First-principles data

[MACE-MPA-0+D3(BJ) (machine-learned potential)] ordered Sb2Se0.5Te2.5 (P2/m, #10): bulk modulus B0 = 36 GPa
[PBEsol] cobalt (Fm-3m, #225), neutral Co self-interstitial, 27 atoms per supercell: density of states within about 0.4 eV of the Fermi energy = 1.096 states/eV per atom, near-EF spin polarization = -43.16 %, total spin magnetic moment of the cell = 43.39 Bohr magnetons, largest atomic spin magnetic moment = 1.646 Bohr magnetons
[PBEsol] tetragonal STO (I4/mcm, #140): a = 5.489 angstrom, c-axis length = 7.814 angstrom, ρ_calc = 5.177 g/cc, mean nearest-neighbour distance = 2.085 angstrom, shortest interatomic contact = 1.951 angstrom [measured: a = 5.51, c = 7.798 Å (tetragonal, below 105 K); SrTiO3 (Pm-3m): density = 5.13 g/cm³ (synthetic)]
[MACE-MPA-0 (machine-learned potential)] Cr3Ga (Pm-3n, #223), vanadium at the Cr position, 1 in every 24 substituted: substitution energy E_sub = -0.35 eV
[PBE] InNbP2Br2, sheet (remark: doubtful): ionization energy = 5.96 eV
[r2SCAN+SOC] ThHg2, (11-20) film, ca. 7 Å thick, outermost mercury exchanged for zinc: work function Φ = 3.71 eV
[PET-OMat-S (machine-learned potential)] Si2CN4 (Aea2, #41), (100) slab, 5.5 Å slab: specific surface energy = 1.23 J m-2
[PBE+D3(BJ)] Mg2AuCd (Fm-3m, #225) (remark: doubtful: it includes the strain energy of another functional's geometry): formation energy from the elements = -0.37 eV atom⁻¹
[optB86b-vdW] Ti3HfCN3 (R3m, #160), neutral Ti antisite on the Hf site, 32-atom cell, chemical potentials of the pure elements (remark: doubtful: it includes the strain energy of another functional's geometry): E_f = 0.09 eV
[optB88-vdW] Hf2PtNiGe2 (P-4m2, #115), Cu at the Ni position, 1 in every 4 substituted (remark: doubtful: it includes the strain energy of another functional's geometry): substitution energy E_sub = 1.50 eV
[HSE06@PBE] NaLiTaNbS6 (R3): computed energy gap = 1.88 eV
[HSE06@PBE] HfSSe (P3m1), sheet, 5 layers (remark: doubtful: the k-mesh, or the interpolation on it, may be too coarse): computed energy gap = 1.31 eV